{"compound": "As1 Be1 Li1", "space_group": "P4/nmm, #129", "method": "LDA", "theoretical lowest direct bandgap [eV]": 1.297}
{"compound": "ZnLa2SiO6", "space_group": "R-3", "method": "HSE06", "theoretical lowest direct bandgap [eV]": 5.928}
{"compound": "Ba1 Mg1 O1 Po1", "space_group": "P6_3mc, #186", "system": "+3% biaxial (0001) strain at constant perpendicular cell length", "method": "HSE06", "theoretical lowest direct bandgap [eV]": 2.476, "strain energy per atom [meV/atom]": 14.94, "avg. in-plane stress (+ = tension) [GPa]": 2.626}
{"compound": "O8 Sr1 Ti1 V2", "space_group": "P-3m1, #164", "system": "keeping the SrHfV2O8 lattice", "method": "HSE06", "theoretical lowest direct bandgap [eV]": 3.760}
{"compound": "Cd1 S3 Zn2", "space_group": "I-4m2, #119", "system": "+1.5% isotropic strain within the (001) plane", "method": "mBJ", "theoretical lowest direct bandgap [eV]": 3.156}
{"compound": "Cu1 In3 N2 S2", "space_group": "P-4m2, #115", "method": "HSE12s", "theoretical lowest direct bandgap [eV]": 0.177, "polycrystalline shear modulus in the Voigt-Reuss-Hill approximation [GPa]": 38.95, "Young's modulus (Voigt–Reuss–Hill average) [GPa]": 103.5, "C11 [GPa]": 173.7, "C12 [GPa]": 50.34, "C13 [GPa]": 84.83}
{"compound": "As3 Bi1 S2 Te4", "space_group": "R3m, #160", "method": "HSE06+D3(BJ)", "theoretical lowest direct bandgap [eV]": 0.607, "orientationally averaged effective hole mass (harmonic average) [m0]": 0.103}
{"compound": "Cd3Hg2S4Te", "space_group": "Imm2", "system": "at 1 GPa", "method": "r²SCAN50", "theoretical lowest direct bandgap [eV]": 3.002}